Calculated properties

At the ωB97X-D3(BJ) level, gaseous SiEtF2⁺ (singlet, cation of: ethyldifluorosilicon) shows a Si-C distance (center to ligand) of 1.814 Å, a Si-F distance (center to ligand) of 1.542 Å, a C-Si-F angle of 123 degrees and a F-Si-F angle of 113 degrees.

At the ωB97X-D3(BJ) level, gaseous Si(iBu)Cl2⁺ (singlet, cation of: dichloro(isobutyl)silicon) shows a Si-C distance (center to ligand) of 1.825 Å, a Si-Cl distance (center to ligand) of 1.964 Å, a smallest C-Si-Cl angle of 121 degrees, a largest C-Si-Cl angle of 123 degrees and a Cl-Si-Cl angle of 116 degrees.

At the ωB97X-D3(BJ) level, an intermediate of the gas-phase ligand exchange Pt(CH2CHCH2)2 + SiH2Cl2 → Pt(CH2CHCH2)Cl + SiH2ClCH2CHCH2 (singlet, whose only reacting bonds are the old Pt-C and the new Pt-Cl) shows a Si-C distance (bond that the reaction forms) of 2.94 Å and a Si-C Mayer bond order (bond that the reaction forms) of 0.15.

According to B3LYP-D4/C-PCM, the first transition state in the aqueous oxidation of the Si-C bond of SiF3-CH3 (a cluster model of a low-k organosilicate) by peracetic acid (3 further explicit waters, etchant at 1 mol/L, multistep oxidation; at this point: 2 Si-O bonds form and H transfer) has a Si-C distance (bond to the leaving group) of 1.843 Å and a magnitude of the imaginary frequency of 62 cm-1.

At the ωB97X-D3(BJ) level, the gas-phase formation of SiH(CH3)2(NHNH2) and CH4 from SiH(CH3)3 and N2H4 by protonolysis shows a Si-C distance (reacting bond in the first reactant) of 1.87 Å, a Si-C Mayer bond order (reacting bond in the first reactant) of 1.11, a Hirshfeld charge on the Si in the first reactant of 0.36 e, a H-N distance (reacting bond in the second reactant) of 1.02 Å and a H-N Mayer bond order (reacting bond in the second reactant) of 0.99.

At the ωB97X-D3(BJ) level, the transition state (TS) of Al(CH3)3(g) + Si(NH2)4(g) → Al(CH3)2(NH2)(g) + Si(CH3)(NH2)3(g) (singlet path; second reactant: a molecular model of an amino group; surface modeled: silicon nitride) shows a Si-C distance (forming bond) of 2.35 Å and a Si-C Mayer bond order (forming bond) of 0.44.

According to ωB97X-D3(BJ), gaseous SiMe2(SiMe3)⁻ (singlet, anion of: dimethyl(trimethylsilyl)silicon) has a Si-C distance (center to ligand) of 1.955 Å, a Si-Si distance of 2.342 Å, a C-Si-C angle (at the central atom) of 99 degrees and a C-Si-Si angle (at the central atom) of 97 degrees.

At the ωB97X-D3(BJ) level, gaseous SiEt(OMe)2⁺ (singlet, cation of: ethyldimethoxosilicon) shows a Si-C distance (center to ligand) of 1.823 Å, a Si-O distance (center to ligand) of 1.565 Å, a smallest C-Si-O angle of 118 degrees, a largest C-Si-O angle of 119 degrees and a O-Si-O angle of 123 degrees.

At the B3LYP-D4/C-PCM level, the first transition state in the aqueous cleavage of the Si-C bond of Si(OSiH3)3-CH3 (a cluster model of a low-k organosilicate) by OH⁻ (3 further explicit waters, etchant at 1 mol/L, associative path; at this point: Si-O forms) shows a Si-C distance (bond to the leaving group) of 1.853 Å, a magnitude of the imaginary frequency of 136 cm-1, a Si-O distance (forming bond) of 2.469 Å and an angle between the forming bond and the bond to the leaving group of 83 degrees.

At the B3LYP-D4/C-PCM level, the first transition state in the aqueous cleavage of the Si-C bond of Si(OH)F2-CH2SiH3 (a cluster model of SiC or SiCO) by OH⁻ (3 further explicit waters, etchant at 1 mol/L, associative path; at this point: Si-O forms and 2 H transfers) shows a Si-C distance (bond to the leaving group) of 1.853 Å, a magnitude of the imaginary frequency of 193 cm-1, a Si-O distance (forming bond) of 2.189 Å and an angle between the forming bond and the bond to the leaving group of 86 degrees.

According to B3LYP-D4/C-PCM, the first transition state in the aqueous cleavage of the Si-C bond of Si(OSiH3)2(OH)-CH3 (a cluster model of a low-k organosilicate) by acid hydrolysis with H3O⁺ (3 further explicit waters, etchant at 1 mol/L, dissociative path; at this point: Si-C breaks and 3 H transfers) has a Si-C distance (bond to the leaving group) of 1.980 Å and a magnitude of the imaginary frequency of 508 cm-1.

According to ωB97X-D3(BJ), the transition state of the gas-phase reaction Ru(EtCp)2 + SiH(NH2)3 → RuH(EtCp) + Si(NH2)3(cyclo[C(CH2CH3)CHCHCHCH]) (singlet path; second reactant: a molecular model of a hydride on nitride; surface modeled: silicon nitride) (remark: another of the model's groups binds in the highest saddle, which may lie too low) has a Si-C distance (forming bond) of 2.31 Å and a Si-C Mayer bond order (forming bond) of 0.52.

According to ωB97X-D3(BJ), gaseous SiMe3(NMe2)⁺ (doublet, cation of: (dimethylamino)trimethylsilane (DMATMS)) has a Si-C distance (center to ligand) of 1.847 Å, a Si-N distance of 1.868 Å, a smallest C-Si-C angle of 114 degrees, a largest C-Si-C angle of 115 degrees, a smallest C-Si-N angle of 103 degrees and a largest C-Si-N angle of 106 degrees.

According to B3LYP-D4/C-PCM, the first transition state in the aqueous cleavage of the Si-C bond of Si(OH)3-C≡CH (a cluster model of a low-k film, as made or after a plasma) by acid hydrolysis with H3O⁺ (3 further explicit waters, etchant at 1 mol/L, associative path; at this point: Si-O forms) has a Si-C distance (bond to the leaving group) of 1.827 Å, a magnitude of the imaginary frequency of 111 cm-1, a Si-O distance (forming bond) of 2.270 Å and an angle between the forming bond and the bond to the leaving group of 80 degrees.

At the B3LYP-D4/C-PCM level, the first transition state in the aqueous cleavage of the Si-C bond of Si(OH)3-CH3 (a cluster model of a low-k organosilicate) by water (helped by ethylenediamine) (3 further explicit waters, etchant at 1 mol/L, associative path; at this point: Si-O forms and H transfer) shows a Si-C distance (bond to the leaving group) of 1.874 Å, a magnitude of the imaginary frequency of 599 cm-1, a Si-O distance (forming bond) of 2.071 Å and an angle between the forming bond and the bond to the leaving group of 87 degrees.

According to B3LYP-D4/C-PCM, the first transition state in the aqueous cleavage of the Si-C bond of Si(OH)3-CH=CH2 (a cluster model of a low-k film, as made or after a plasma) by HF2⁻ (3 further explicit waters, etchant at 1 mol/L, associative path; at this point: Si-F forms) has a Si-C distance (bond to the leaving group) of 1.853 Å, a magnitude of the imaginary frequency of 158 cm-1, a Si-F distance (forming bond) of 2.238 Å and an angle between the forming bond and the bond to the leaving group of 82 degrees.